Computed values

With B3LYP-D4/C-PCM, we obtain for the third transition state in the aqueous cleavage of the Si-O bond of Si(OSiH3)(OH)2-OSiH3 (a cluster model of SiO2) by H3PO4 (4 further explicit waters, etchant at 1 mol/L, associative path; at this point: Si-O breaks) a Si–O(leaving group) distance of 2.246 Å and an absolute value of the imaginary frequency of 91 cm⁻¹.

Calculations on the intermediate in the aqueous cleavage of the Si-O bond of Si(CH3)2-O in the ring Si(CH3)2O(SiH2O) (a cluster model of a low-k organosilicate) by water (helped by H3PO4) (3 further explicit waters, etchant at 1 mol/L, associative path; at this point: adduct) with B3LYP-D4/C-PCM yield a Si–O(leaving group) distance of 1.756 Å.

Calculations on the fourth transition state in the aqueous cleavage of the Si-O bond of Si(OSiH3)2(O⁻)-OSiH3 (a cluster model of SiO2 in an alkali) by water (helped by H3PO4) (3 further explicit waters, etchant at 1 mol/L, associative path; at this point: Si-O breaks) with B3LYP-D4/C-PCM yield a Si–O(leaving group) distance of 2.219 Å and an absolute value of the imaginary frequency of 87 cm⁻¹.

With ωB97X-D3(BJ), we obtain for the gas-phase reaction Si(OCH3)3(CH2CH2CH3) + Si(OH)(OSiH3)3 → Si(OH)(OCH3)2(CH2CH2CH3) + Si(OCH3)(OSiH3)3 (second reactant: a molecular model of a lone silanol; surface modeled: silica) an internuclear separation of the reacting Si–O bond in the first reactant of 1.64 Å, a Si–O Mayer bond order in the first reactant (reacting bond) of 1.21, a Hirshfeld stockholder charge of the first reactant's silicon atom of 0.51 e, a Si–O bond length (reacting bond, second reactant) of 1.63 Å, a second-reactant Mayer bond order for the Si–O bond that undergoes reaction of 1.34 and a Hirshfeld charge of the reacting Si atom in the second reactant of 0.61 e.

Calculations on TS2 for H₃O⁺-promoted hydrolytic cleavage of the Si–O bond of Si(OSiH₃)(OH)₂–OSiH₃, a cluster model of SiO₂, in water (6 further explicit waters, etchant at 1 mol/L, associative path; at this point: H transfer) with B3LYP-D4/C-PCM yield a Si–O(leaving group) distance of 1.811 Å and an absolute value of the imaginary frequency of 562 cm⁻¹.

With B3LYP-D4/C-PCM, we obtain for the second transition state in the aqueous cleavage of the Si-O bond of SiF3-OZr(OH)3 (a cluster model of a silicate of Zr) by water (helped by H3PO4) (3 further explicit waters, etchant at 1 mol/L, associative path; at this point: H transfer) a Si–O(leaving group) distance of 1.667 Å and an absolute value of the imaginary frequency of 785 cm⁻¹.

With B3LYP-D4/C-PCM, we obtain for the first intermediate in the aqueous cleavage of the Si-O bond of Si(OH)3-OH by water (helped by NH3) (3 further explicit waters, etchant at 1 mol/L, associative path; at this point: adduct) a Si–O(leaving group) distance of 1.690 Å.

With B3LYP-D4/C-PCM, we obtain for the third transition state in the aqueous cleavage of the Si-O bond of Si(OH)3-OB(OH)3⁻ (a cluster model of borosilicate glass) by HF2⁻ with NH4⁺ (3 further explicit waters, etchant at 1 mol/L, its parts already together, associative path; at this point: Si-O breaks) a Si–O(leaving group) distance of 2.579 Å and an absolute value of the imaginary frequency of 118 cm⁻¹.

With B3LYP-D4/C-PCM, we obtain for the third transition state in the aqueous cleavage of the Si-O bond of Si(OSiH3)F2-OSiH3 (a cluster model of SiO2) by HF2⁻ (2 further explicit waters, etchant at 1 mol/L, associative path; at this point: H transfer) a Si–O(leaving group) distance of 1.824 Å and an absolute value of the imaginary frequency of 287 cm⁻¹.

Calculations on the first transition state in the aqueous cleavage of the Si-O bond of Si(CH2Cl)(CH3)2-OSiH3 (a cluster model of a silylated oxide or low-k film) by OH⁻ (3 further explicit waters, etchant at 1 mol/L, associative path; at this point: Si-O forms) with B3LYP-D4/C-PCM yield a Si–O(leaving group) distance of 1.717 Å, an absolute value of the imaginary frequency of 94 cm⁻¹, a Si-O distance (forming bond) of 2.511 Å and an attack angle relative to the bond to the leaving group of 177 degrees.

Calculations on the first transition state in the aqueous cleavage of the Si-O bond of Si(OH)3-OB(OH)3⁻ (a cluster model of borosilicate glass) by water (helped by NH3) (3 further explicit waters, etchant at 1 mol/L, associative path; at this point: Si-O forms and H transfer) with B3LYP-D4/C-PCM yield a Si–O(leaving group) distance of 1.715 Å, an absolute value of the imaginary frequency of 790 cm⁻¹, a Si-O distance (forming bond) of 1.950 Å and an attack angle relative to the bond to the leaving group of 179 degrees.